lithium calcium copper antimonide (LiCa2CuSb4) [P-4m2] by r2SCAN+rVV10 → calculated bandgap energy 0.0 eV
BPH4 [Amm2] by hybrid DFT (HSE06) → calculated bandgap energy 5.9 eV
K2Mg3SiP4 [C222] by hybrid DFT (HSE06) → volume 24 A^3/atom
InGeO3 [P-31m] by DFT (r2SCAN) → volume 15 A^3/atom